Simulation summary

When an In atom (neighbours O at 2.11, 2.14, 2.17, 2.20 and 2.26 Å; nearest metal In at 3.22 Å; 4.85 Å from the defect) at an O vacancy (charge +1; the missing O was bonded to 2 In, 1 Ga and 1 Zn; nearest metals Ga at 1.7 Å, In at 2.4 Å, Zn at 2.6 Å, In at 2.8 Å and Zn at 3.2 Å) in amorphous InGaZnO<sub>4</sub> (a-InGaZnO<sub>4</sub>) is calculated with r2SCAN meta-GGA (remark: not checked against measurements; a learned potential made the glass; this method's Ga and In couplings were 30 to 70% too small in two measured radicals; the isotropic part lacks core polarization; this form is never the stable one in HSE06), the ¹¹⁵In isotropic hyperfine coupling constant is 110 MHz, the principal value of A(¹¹⁵In) with the smallest magnitude is 108 MHz, the intermediate-magnitude principal value of the ¹¹⁵In hyperfine tensor is 109 MHz and the principal value of A(¹¹⁵In) with the largest magnitude is 114 MHz.
We ran PBEsol ΔSCF on r2SCAN+rVV10 geometries on a C atom (in C4F5; bonded to 3 C) of reacted hexafluorobutadiene (split into C5H3F5 (with CH3 from the slab, with no bond to the surface) and F (on Si)) on amorphous SiO2 with 4.1 Si-CH3 per nm² (coverage 0.69 per nm²) (remark: not checked against measurements; one small patch, and a learned potential made the glass; other products may be lower) and found that its core-level C 1s binding-energy shift (relative to C bonded to 2 C and F in gaseous C4F6) is -2.64 eV.